Computed values

At the LAK on r²SCAN geometries level, a Ga atom (bonded to 4 O; 2.70 Å from the defect) at interstitial H (charge +1; as a hydroxyl; nearest metals Ga at 2.4 Å, In at 2.6 Å, Ga at 2.7 Å, Ga at 2.9 Å and Ga at 3.0 Å) in a-InGaO (In:Ga = 1:5) (remark: such values missed their lab check; a learned potential made the glass) shows a C_Q(⁷¹Ga) of 14.3 MHz.
At the HSE06 on r²SCAN geometries level, a Ga atom (bonded to 4 O; 3.86 Å from the defect) at interstitial H (charge -1; as a hydroxyl; nearest metals Zn at 2.3 Å, Ga at 2.4 Å, Ga at 2.5 Å, Zn at 2.6 Å and Ga at 3.3 Å) in a-GaZnO (Ga:Zn = 2:1) (remark: such values missed their lab check; a learned potential made the glass; it may ionize in a larger cell; metals trap two of the electrons) shows a C_Q(⁷¹Ga) of 27.9 MHz.
At the DFT (r2SCAN) level, a Ga atom (bonded to 4 O; 3.73 Å from the defect) at an O vacancy holding two H (charge +2; as one H on metal and a hydroxyl; the missing O was bonded to 2 Ga and 1 Zn; nearest metals Ga at 1.8 Å, Zn at 2.2 Å, Ga at 2.9 Å, Zn at 3.1 Å and Ga at 3.2 Å) in amorphous Ga-Zn oxide (Ga:Zn = 1:1) (remark: such values missed their lab check; a learned potential made the glass) shows a C_Q(⁷¹Ga) of -5.5 MHz and a η (EFG) of 0.29.
According to LAK on r²SCAN geometries, a Ga atom (bonded to 4 O; 2.97 Å from the defect) at an O vacancy (charge 0; the missing O was bonded to 3 Ga; nearest metals Ga at 2.1 Å, Ga at 2.1 Å, Ga at 2.3 Å, Ga at 3.0 Å and Ga at 3.2 Å) in amorphous Ga2O3 (remark: such values missed their lab check; a learned potential made the glass) has a C_Q(⁷¹Ga) of -9.5 MHz.
At the DFT (r2SCAN) level, a Ga atom (bonded to 5 O at 1.84 to 2.00 Å) in amorphous Ga-Zn oxide (Ga:Zn = 5:1) (defect-free, quenched sample 8) (remark: such values missed their lab check; a learned potential made the glass; the sign means little, as η is near 1) shows a C_Q(⁷¹Ga) of -9.2 MHz and a η (EFG) of 0.94.
According to HSE06 on r²SCAN geometries, a Ga atom (bonded to 4 O; 3.67 Å from the defect) at interstitial H (charge -1; as H on metal; nearest metals Ga at 1.5 Å, Ga at 2.8 Å, Ga at 3.0 Å, Ga at 3.3 Å and In at 3.4 Å) in a-InGaO (In:Ga = 1:2) (remark: such values missed their lab check; a learned potential made the glass; usually not the lowest form at this charge) has a C_Q(⁷¹Ga) of 8.1 MHz.
According to DFT (r2SCAN), a Ga atom (bonded to 4 O; 3.19 Å from the defect) at interstitial H (charge -1; as a hydroxyl; nearest metals Ga at 2.4 Å, In at 2.7 Å, In at 2.8 Å, Ga at 2.8 Å and In at 3.0 Å) in amorphous In-Ga oxide (In:Ga = 2:1) (remark: such values missed their lab check; a learned potential made the glass; it may ionize in a larger cell; metals trap two of the electrons, and in HSE06 such forms are almost never as stable as charge +1) has a C_Q(⁷¹Ga) of -21.3 MHz and a η (EFG) of 0.66.
At the DFT (r2SCAN) level, a Ga atom (neighbours O at 1.84, 1.88 and 1.88 Å; H at 1.54 Å; nearest metal Ga at 2.96 Å; 1.54 Å from the defect) at an O vacancy holding one H (charge -1; as H on metal; the missing O was bonded to 1 In and 2 Ga; nearest metals Ga at 1.7 Å, In at 1.8 Å, Ga at 2.1 Å, Ga at 3.0 Å and Ga at 3.5 Å) in amorphous In-Ga-Zn oxide (In:Ga:Zn = 2:3:1) (remark: such values missed their lab check; a learned potential made the glass; the structure isn't a minimum in HSE06; metals trap two of the electrons, and in HSE06 such forms are almost never as stable as charge +1; includes a lasting rearrangement of the glass) shows a C_Q(⁷¹Ga) of 24.5 MHz and a η (EFG) of 0.69.